We ran PBEsol on r2SCAN geometries on Be on Ta's site in amorphous Ta39Al14N47 (mean over sites) (remark: not checked against measurements; a learned potential made the glass; only 2 sites gave a value; sites were chosen for an easy hop of the host's atom) and found that its vacancy-mediated migration barrier into an adjacent Ta vacancy is 0.32 eV.